Computed values

## ordered Ag2MgIn0.5Ga0.5 (P4/mmm, no. 123)
PBEsol results
θ_D from the mean sound velocity: 239.3 K

## Ca2SnSe2S2 (Pbam, no. 55)
HISS results
θ_D from the mean sound velocity: 311.0 K

## CoNiZn2 (P4/mmm, no. 123)
PBEsol results
θ_D from the mean sound velocity: 429.5 K

## GaB4P4Sb (Imm2)
PET-OMAD-S (machine-learned potential) results
θ_D from the mean sound velocity: 614.8 K